Compound	Symmetry	System	Theory	Remark	Result	observed
MgZn$_3$O$_4$	R$\bar{3}$m	fluorine replacing oxygen (F$_{O}$) (next to 6 Zn), 1 out of 16	r2SCAN meta-GGA	doubtful: it includes the strain energy of another functional's geometry	substitution energy 0.9 eV	-
Ba3CdTa2O9	P-3m1	Nb substituting for Ta, 1 in 4	HSE06@PBE	-	calculated widest gap near the Fermi level 5.084 eV; calculated gap between filled and empty levels 5.084 eV	-
CuZn	R-3m	(11-20) surface, 3.9 Å film	DFT (PBEsol)	-	work function 3.7 eV	-
c-Si	-	-	DFT (PBE)	-	calculated band gap 0.6 eV	band gap 1.1 eV (crystalline)
Si2CGe	P3m1	(11-20) surface, 10.3 Å film	DFT-LDA	doubtful: it includes the strain energy of another functional's geometry	surface energy 0.3 J/m²	-
L12 PtCu$_3$	-	-	DFT-LDA	-	density of states within about 0.4 eV of the Fermi level 0.426 states/eV per atom	-
In$_2$GaAs$_3$	I$\bar{4}$m2	(100) surface, 6.3 Å slab	optB88-vdW	-	ionization potential 5.0 eV	-
Ru$_2$N	R$\bar{3}$m	(11$\bar{2}$0) surface, 4.1 Å slab	r2SCAN meta-GGA	doubtful: it includes the strain energy of another functional's geometry	surface energy 1.8 J/m²	-